r2SCAN meta-GGA run on tetragonal zirconium monosulfide (P4/nmm, #129), lithium at the zirconium position (LiZr), 6.25% Li doping finished: DOS within ~0.4 eV of E_F = 0.514 states/eV per atom
DFT (PBEsol) run on tetragonal iron disilicide (P4/mmm, #123), beryllium at the silicon position (BeSi), 1 of 16 replaced finished: DOS within ~0.4 eV of E_F = 0.323 states/eV per atom
DFT (PBEsol) run on cubic NbCo₄Au (F-43m, #216), neutral gold antisite on the niobium site (AuNb), 24 atoms per supercell finished: DOS within ~0.4 eV of E_F = 1.320 states/eV per atom, spin polarization near the Fermi level = -53.97 %, cell spin magnetic moment = 19.63 μB, max. atomic spin moment m_s = 1.384 μB
DFT (PBEsol) run on tetragonal Mg₂LaZn₄ (I4/mmm, #139), neutral native lanthanum interstitial (Laᵢ), 28 atoms per supercell finished: DOS within ~0.4 eV of E_F = 0.478 states/eV per atom
optB86b-vdW+U run on Mg2VO4 (Fd-3m), In substituting for Mg, 1 in 8 finished: DOS within ~0.4 eV of E_F = 0.141 states/eV per atom, spin polarization near the Fermi level = 99.96 %, cell spin magnetic moment = 5 μB, max. atomic spin moment m_s = 1.442 μB
DFT (PBEsol) run on tetragonal Ba₃TaSn₂O₉ (P4/mmm, #123) finished: DOS within ~0.4 eV of E_F = 0.103 states/eV per atom
mBEEF run on HfTi4MoSi4 (P4/m) finished: DOS within ~0.4 eV of E_F = 0.496 states/eV per atom, energy of mixing ΔE_mix (reference states: Hf₅MoSi₄ and Ti₅MoSi₄, both in space group P4/m) = 29.57 meV/atom
SG4 run on cubic CaYAgCu (F-43m, #216) finished: DOS within ~0.4 eV of E_F = 0.696 states/eV per atom